Simulation summary

B3LYP predicts that ordered Al0.5Sc0.5N (P3m1, No. 156) has a calculated smallest direct gap of 3.334 eV. PBEsol gives a sheet of GeSe2 a formation energy of -0.13 eV per atom. PBEsol predicts that ZrGeSi2O8 (I-4) (+1.5% biaxial strain in the (001) plane, other dimensions held) has a calculated band gap of 2.07 eV. r2SCAN predicts that RbLiGe2Cl6 (P4/mmm, No. 123) (under 3 GPa pressure) has a calculated band gap of 0.43 eV. PET-OMat-S (machine-learned potential) gives RuCuAg (I4mm) (+1% biaxial strain in the (110) plane) an energy relative to the unstrained cell of 0.988 meV/atom and a mean in-plane stress, positive in tension of 1.105 GPa. GFN1-xTB (tight binding) gives gamma-CuI (F-43m, No. 216) a mean electron effective mass of 0.16 electron masses. Experiment gives it an electron mass of 0.33 m_e. PBE predicts that Ga2AlP2Sb (P3m1, No. 156) has a bulk modulus of 64 GPa. LDA gives Na3BrI2 (P4/mmm, No. 123) (remark: doubtful) a lowest optical phonon at the zone centre (negative if imaginary) of -37.66 cm⁻¹. HSE06@PBE gives Ge3N4 (I-43d, No. 220) a calculated smallest direct gap of 3.376 eV. PBE gives ordered Hf0.5Zr0.5 (Cmmm, No. 65) (under 4.5 GPa pressure) a density of states within about 0.2 eV of the Fermi level of 1.551 states/eV per atom and a mean Fermi velocity of 3.681 10⁵ m/s. PBEsol predicts that NbTi3O8 (C2/m, No. 12) ((100) in-plane biaxial strain of +2.4%) has an energy relative to the unstrained cell of 11.30 meV/atom and a mean in-plane stress, positive in tension of 7.292 GPa. PBE gives LiLaCdP2 (Pmmm, No. 47) (remark: doubtful) a density of states within about 0.2 eV of the Fermi level of 0.232 states/eV per atom.